Simulation summary

* GaAl4BN6 [Cm, #8]: DFT (LDA) calculated direct band gap 3.805 eV
* Ta3Mo [Immm, #71]: DFT-r2SCAN electron-phonon coupling constant λ 0.562, electron mean free path (EMFP) at room temperature 6.039 nm